PET-MAD-S 1.6+D3(BJ) (machine-learned potential) predicts that KMg4As3 (space group P4/mmm) has a shear modulus (VRH average) of 16.18 GPa, a modulus of elasticity (Hill average) of 41.05 GPa, an elastic stiffness c11 of 87.68 GPa, an elastic stiffness c12 of 11.68 GPa, an elastic stiffness c13 of 8.16 GPa and an elastic stiffness c33 of 46.64 GPa.
PBEsol on HSE06 bands with spin–orbit coupling gives tetragonal Ba2HfS2Te2 (space group I4/mmm) a direction-averaged μ_e at room temperature of 53.48 cm²/(V s), an ab-plane electron mobility μ_e at room temperature of 80.15 cm²/(V s), an electron mobility μ_e in the c direction at room temperature of 0.123 cm²/(V s), a μ_p at room temperature (isotropic average) of 82.49 cm²/(V s), an in-plane (ab) hole mobility at room temperature of 64.96 cm²/(V s) and a μ_h along c at room temperature of 117.6 cm²/(V s).
PBEsol predicts that tetragonal Pd5SnGe (space group P4/mmm) has a calculated electronic band gap of 0.00 eV.
HSE06 predicts that monoclinic MgGa2S2Te2 (space group C2) has a calculated electronic band gap of 2.40 eV.
r²SCAN predicts that rhombohedral Sn2Ge3SiN8 (space group R3m) has an a-axis lattice constant of 5.946 Å, a unit-cell edge length c of 14.74 Å, a mass per unit volume of 6.575 g/cm^3, a mean nearest-neighbour distance of 1.934 Å, a shortest bond length from Sn to its first coordination sphere of 2.009 Å and a maximum first-shell bond length around tin of 2.140 Å.
r²SCAN gives tetragonal Mo3CuAl4 (space group P4/mmm) a calculated electronic band gap of 0.00 eV.
rVV10 gives ZnCdAl2Br8 (space group P1) (on the lattice of ZnCdAl2Cl8) a calculated electronic band gap of 2.65 eV.
PET-OMat-S (machine-learned potential) predicts that tetragonal RhAg4 (space group I4/m) (+2.4% strain along [001], no Poisson relaxation) has a min. optical phonon freq. at Γ (imag. as negative) of 96.19 cm⁻¹.
r²SCAN gives BaAl2AuZn (space group I4mm) a mass per unit volume of 6.657 g/cm^3, a mean nearest-neighbour distance of 2.787 Å, an a-axis lattice constant of 4.413 Å, a unit-cell edge length c of 11.62 Å and an average nearest-neighbor distance at the 8-coordinate Al site of 2.878 Å.
PBEsol predicts that cubic Cu7Si (space group Fm-3m) (+1% strain along [110], no Poisson relaxation) has a min. optical phonon freq. at Γ (imag. as negative) of 83.05 cm⁻¹.
PBEsol gives Sr5MgO6 (space group C2/m) (+2% biaxial strain in the (100) plane) (remark: without LO-TO splitting) an ω_max(Γ) of 440 cm⁻¹.
r²SCAN predicts that rhombohedral RbTlO2 (space group R3m) has a min. optical phonon freq. at Γ (imag. as negative) of 66.53 cm⁻¹, a mean κ_lat (T = 300 K) of 4.438 W/m-K, a basal-plane (⊥ c) lattice thermal conductivity at room temperature of 5.143 W/m-K, a lattice thermal conductivity in the c direction at room temperature of 3.029 W/m-K and an average lattice thermal conductivity of the isotopically pure crystal at room temperature of 4.455 W/m-K.
PBEsol gives tetragonal CdSc2S4 (space group P-42m) (cell parameters taken from CdAl2S4) a static relative permittivity of 10.2.
PBEsol gives cubic Au3TaSe4 (space group P-43m) (remark: without LO-TO splitting) an ω_max(Γ) of 237 cm⁻¹.
PET-OMat-S (machine-learned potential) gives monoclinic GaAlB2N4 (space group Pm) ((010) plane strained biaxially by -3%) an E_strained − E_unstrained of 30.68 meV per atom and a half-trace of the in-plane stress tensor (compression negative) of -20.23 GPa.
r²SCAN predicts that tetragonal CrNi4 (space group I4/m) has a V/N of 10.5 Å³ per atom.